Computed values

compound & case & functional & Ti-C distance (breaking bond) [Å] & Ti-C Mayer bond order (breaking bond) & Si-N distance (breaking bond) [Å] & Si-N Mayer bond order (breaking bond) & Ti-N distance (forming bond) [Å] & Ti-N Mayer bond order (forming bond) \\
\hline
transition structure for gas-phase ligand exchange, Ti(CH3)Cl3 + SiH3N(CH3)2 → Ti(N(CH3)2)Cl3 + SiH3CH3 & on the S = 0 spin surface & ωB97X-D3(BJ) & 2.37 & 0.48 & 1.90 & 0.68 & 2.12 & 0.54 \\